First-principles data

Task: estimate the r2SCAN + spin-orbit coupling result for electrons in Sr3Be2O5 (space group P21/c).
Answer: Seebeck coefficient at 600 K (doping 1e+18 per cm³) -483 μV/K, Seebeck coefficient at 600 K (doping 1e+19 per cm³) -288 μV/K and Seebeck coefficient at 600 K (doping 1e+20 per cm³) -117 μV/K

Task: estimate the r2SCAN + spin-orbit coupling result for hole-type charge carriers in Mo3Bi2O12 (space group P2_1/c, #14).
Answer: Seebeck coefficient at 600 K (doping 1e+18 per cm³) 697 μV/K, Seebeck coefficient at 600 K (doping 1e+19 per cm³) 499 μV/K, Seebeck coefficient at 600 K (doping 1e+20 per cm³) 302 μV/K and Seebeck coefficient at 600 K (doping 1e+21 per cm³) 119 μV/K